Task: estimate the HSE06-D3(BJ)//r2SCAN+rVV10 result for the etch step (*Si)2(*SiH)Si(OH) + H2O(g) + NH3(g) → (*Si)(*SiH)Si(OH)2 + *SiH + NH3(g) (H2O breaking the Si-Si back bond, with NH3 as the proton's relay) on Si(100)(2×1) with two H atoms per dimer (one on each Si) (1.18 nm² surface cell) (remark: its k-points omit Γ, so the gap may be too wide; the saddle covers only a later part of the step).
Answer: calculated transition-state bandgap of the thin slab with surface states 1.93 eV

Task: estimate the HSE06-D3(BJ)//r2SCAN+rVV10 result for the etch step (*O)2(*S)SiF + HCl(g) → (*O)2SiClF + *SH (HCl breaking the Si-S back bond; S in place of one of the site's O neighbours) on α-cristobalite SiO2(101) at a single-silanol coverage of 4.9 groups/nm² (1.63 nm² surface cell).
Answer: calculated pre-reaction bandgap of the thin slab with surface states 6.44 eV, highest occupied orbital energy of the initial slab on the absolute vacuum scale -7.87 eV, LUMO level of the slab before the etch step (E_vac = 0) -1.43 eV, calculated transition-state bandgap of the thin slab with surface states 5.42 eV and calculated E_g of the thin slab with adsorbed products, surface states included 6.33 eV